First-principles data

orthorhombic ordered ZrS$_{0.5}$Se$_{1.5}$ (Pmn2$_{1}$, orthorhombic), two-dimensional crystal, 1 layer by PET-MAD-S 1.6+D3(BJ) (machine-learned potential) => formation enthalpy -1.57 eV per atom
Ba2Au3Zn4Ge (P-4m2) by BLYP (remark: doubtful: it includes the strain energy of another functional's geometry) => formation enthalpy -0.52 eV per atom
monoclinic V$_{2}$SnPt$_{2}$Se$_{10}$ (Cm, monoclinic) by r²SCAN+D3(BJ) => formation enthalpy -0.58 eV per atom
monoclinic Au$_{4}$Ag$_{5}$In (C2/m, monoclinic) by DFT-HSE06 (remark: doubtful: it includes the strain energy of another functional's geometry) => formation enthalpy -0.10 eV per atom
trigonal Ba$_{3}$As$_{2}$S$_{8}$ (P$\bar{3}$m1, trigonal) by DFT-PBEsol => formation enthalpy -1.12 eV per atom
K7LiO4 (P-43m) by LAK (remark: doubtful: it includes the strain energy of another functional's geometry) => formation enthalpy -1.22 eV per atom
Ba3Ca3As4P2 (R32) by DFT-PBEsol => formation enthalpy -1.07 eV per atom
tetragonal BaAg$_{2}$BSe$_{4}$ (I$\bar{4}$2m, tetragonal) by DFT-HSE06 (remark: doubtful: it includes the strain energy of another functional's geometry) => formation enthalpy -0.70 eV per atom
Pb3Sn2SeTe4 (I4/mmm) by MACE-MPA-0 (machine-learned potential) => formation enthalpy -0.40 eV per atom
trigonal RaCoO$_{6}$At (P312, trigonal) by DFT-r2SCAN => formation enthalpy -1.29 eV per atom
orthorhombic Hf$_{3}$ZrAu$_{4}$In$_{2}$ (Amm2, orthorhombic) by r²SCAN+rVV10 => formation enthalpy -0.55 eV per atom
Ag2HgSeI2 (Cmc21) by DFT-HSE06 (remark: doubtful: it includes the strain energy of another functional's geometry) => formation enthalpy -0.42 eV per atom
rhombohedral ordered W$_{0.625}$Mo$_{0.375}$ (R32, rhombohedral) by vdW-DF2 (remark: doubtful: it includes the strain energy of another functional's geometry) => formation enthalpy 0.15 eV per atom
trigonal Hf$_{2}$ZrTaFe$_{8}$ (P3m1, trigonal) by DFT-r2SCAN => formation enthalpy -0.18 eV per atom
tetragonal Zr$_{2}$TiGa$_{2}$ (P4/mbm, tetragonal) by PET-OMat-S (machine-learned potential) => formation enthalpy -0.50 eV per atom
monoclinic HgSn$_{3}$SbAs (P2$_{1}$/m, monoclinic) by DFT-r2SCAN => formation enthalpy 0.06 eV per atom
SrMgPt2Zn (I-4m2) by DFT (LDA) (remark: doubtful: it includes the strain energy of another functional's geometry) => formation enthalpy -0.70 eV per atom
TiTa4W5 (P4/mmm) by DFT-r2SCAN => formation enthalpy -0.05 eV per atom
hexagonal CaMg$_{3}$Cu$_{3}$ (P6$_{3}$/m, hexagonal) by SG4 (remark: doubtful: it includes the strain energy of another functional's geometry) => formation enthalpy -0.01 eV per atom
monoclinic ordered GeSe$_{0.625}$S$_{0.375}$ (Cm, monoclinic) by rev-vdW-DF2 => formation enthalpy -0.24 eV per atom
trigonal SnGe$_{2}$SSe$_{2}$ (P3m1, trigonal) by PET-OMat-S (machine-learned potential) => formation enthalpy -0.28 eV per atom
monoclinic Ta$_{2}$Re$_{5}$ (C2/m, monoclinic) by DFT-HSE06 => formation enthalpy -0.15 eV per atom
CaSb2O4 (C2/m) by mBEEF (remark: doubtful: it relaxed to a cell whose proportions differ from the given one's by over 8%) => formation enthalpy -1.96 eV per atom
orthorhombic BaTiO$_{3}$ (C222$_{1}$, orthorhombic) by SevenNet-0 (machine-learned potential) => formation enthalpy -3.14 eV per atom; vs experiment: BaTiO3 (P4mm): formation enthalpy -1659.8 kJ/mol (298 K)